Computed values

| Crystal | Space group | System | Functional | Result | lab value |
|---|---|---|---|---|---|
| trigonal Sc2YAl3N6 | P3m1, #156 | - | PET-MAD-S 1.6 (machine-learned potential) | lowest zone-center optical phonon frequency (negative if imaginary) 101.9 1/cm; isotropic average of the lattice thermal conductivity tensor at 300 K 9.324 W/mK; κph(300 K) perpendicular to the c axis 9.338 W/mK; lattice thermal conductivity parallel to c (300 K) 9.298 W/mK; isotropic average of the lattice thermal conductivity tensor at 300 K in the absence of isotopic disorder 9.326 W/mK | - |
| 10H-SiC | P3m1, #156 | P = 8 GPa | r2SCAN | lowest zone-center optical phonon frequency (negative if imaginary) 94.61 1/cm; mean high-frequency relative permittivity 6.534; isotropically averaged refractive index n(λ → ∞) 2.556; birefringence (ne − no) 0.044 | SiC (4H, P63mc) at ambient pressure: refractive index = 2.698 (at 498 nm); SiC (phase not stated) at ambient pressure: electronic permittivity = 6.52 (300 K), size of the birefringence = 0.043 (single crystal, at 589 nm) |
| trigonal In2Ga4P3Sb3 | P3m1, #156 | - | r2SCAN | lowest zone-center optical phonon frequency (negative if imaginary) 31.09 1/cm | - |
| FeSi-type RuGe | - | - | PET-OMat-S (machine-learned potential) | lowest zone-center optical phonon frequency (negative if imaginary) 105.6 1/cm | - |
| orthorhombic TiTaRu2 | Cmcm, #63 | - | PET-OMat-S (machine-learned potential) | lowest zone-center optical phonon frequency (negative if imaginary) 108.5 1/cm | - |
| cubic Ca6TiO8 | Fm-3m, #225 | - | r2SCAN | lowest zone-center optical phonon frequency (negative if imaginary) 130.9 1/cm; isotropic average of the lattice thermal conductivity tensor at 300 K 8.402 W/mK; isotropic average of the lattice thermal conductivity tensor at 300 K in the absence of isotopic disorder 8.477 W/mK | - |
| CaLaTi2O6 | R32 | - | PBEsol | lowest zone-center optical phonon frequency (negative if imaginary) -39.15 1/cm | - |
| cubic HfZrAl4 | F-43m, #216 | - | PET-MAD-S 1.6 (machine-learned potential) | lowest zone-center optical phonon frequency (negative if imaginary) 146.6 1/cm | - |